Within transition-state theory on HSE06-D3(BJ)//r2SCAN+rVV10, the etch step (*O)3SiF + HF(g) + NH3(g) → (*O)2SiF2 + *OH + NH3(g) (HF breaking the Si-O back bond, with NH3 as the proton's relay) on amorphous SiO2 with 4.1 F per nm² (at the Si that starts bonded to F at 1.56, O at 1.61, O at 1.62 and O at 1.64 Å, whose 1.64 Å bond breaks, 1.45 nm² cell) (remark: r2SCAN+rVV10 missed its lab check on barriers; one patch of a glass that a learned potential made; one site of one small amorphous model; the surface is metastable, as it has a lower form) is found to have a log₁₀[k(25 °C)/s⁻¹] for reaction from the adsorbed complex of 6.4, a log₁₀[k(250 °C)/s⁻¹] for reaction from the adsorbed complex of 9.3 and a log₁₀[k(600 °C)/s⁻¹] for reaction from the adsorbed complex of 10.8.